Crystal & Case & Theory & Remark & Result \\
\hline
gaseous AsMe2(SiMe3) & name: dimethyl(trimethylsilyl)arsine & CCSD(T)//ωB97X-D3(BJ) & not checked against measurements & ionisation energy (vertical) 8.10 eV; IE_ad 7.40 eV \\
gaseous ScEt2(OH) & name: diethyl(hydroxo)scandium & CCSD(T)//ωB97X-D3(BJ) & not checked against measurements & ionisation energy (vertical) 8.04 eV; IE_ad 7.35 eV; adiabatic electron affinity including structural rearrangement of the anion 0.40 eV; VDE of the rearranged anion 0.82 eV \\